First-principles data

[rev-vdW-DF2] the reaction cyclo[CCH2CHCHCCH2CHCH]* → cyclo[CCH2CHCHCCHCHCH]* + H* on Rh(100) (remark: not checked against measurements): reaction energy E_rxn, non-interacting separate adsorbates = -0.11 eV